Within r2SCAN, cubic BaCu$_{13}$ in Fm$\bar{3}$c is found to have a net magnetization of 0.00 μ_B/atom.
Within r2SCAN, tetragonal Ni$_3$Be$_2$Zn in P4/mmm is found to have a formation energy from the elements of -0.39 eV atom⁻¹.
Within r²SCAN+rVV10, beta-ZrNCl is found to have a CBM effective mass of 0.81 mₑ.
monoclinic LiAlF$_4$ in C2/c was studied in r²SCAN+rVV10, where its formation energy from the elements equals -3.66 eV atom⁻¹.
Within r2SCAN, tetragonal MgB$_2$S$_4$ in I$\bar{4}$ is found to have an electronic dielectric constant of 5.38, a lowest zone-centre optical mode frequency of 159 cm^-1, a highest optical phonon frequency for q → 0 including the nonanalytic term of 736 cm^-1 and a mean wavenumber of the polar vibrational modes of 218 cm^-1.
cubic Sn$_3$Sb$_2$Te$_3$ in Pm$\bar{3}$m was studied in r²SCAN, for the best-conducting or the mean polarisation, where its lowest plasmon excitation energy (polarization-averaged or polarized along the best-conducting direction) equals 5.60 eV.
FeB-type YPt was studied in PBEsol, where its phonon-limited temperature coefficient of resistivity α (300 K) equals 0.35 % per K.
Na2TaNbO6 in R-3 was studied in r2SCAN, where its theoretical smallest valence-to-conduction band separation at the same k-point equals 4.62 eV.
Within r2SCAN, trigonal Ca$_2$Hg$_2$Po in P$\bar{3}$m1 is found to have a ρ$_{calc}$ of 7.71 g/cm^3, a formation energy with respect to competing phases of 42 meV atom⁻¹, a cohesive energy per atom of 2.38 eV atom⁻¹ and a N(E$_F$) of 0.25 per eV per atom.
Within r2SCAN, trigonal SrMn$_2$Bi$_2$ in P$\bar{3}$m1 is found to have a ρ$_{calc}$ of 6.79 g/cm^3, a formation energy with respect to competing phases of 12 meV atom⁻¹ and a cohesive energy per atom of 3.03 eV atom⁻¹.
rhombohedral LiCdO in R$\bar{3}$m was studied in HSE06, where its formation energy from the elements equals -1.08 eV atom⁻¹.
monoclinic BiMnCrS$_4$ in P2/m was studied in r²SCAN+rVV10 (remark: the magnetic order is undecided), where its maximum local magnetic moment equals 4.33 Bohr magnetons, its saturation magnetization equals 0.67 T, its modulus of the electron spin polarization P(E$_F$) equals 92 % and its min(E$_{non}$-FM) − E$_{FM}$ equals 1 meV per magnetic atom.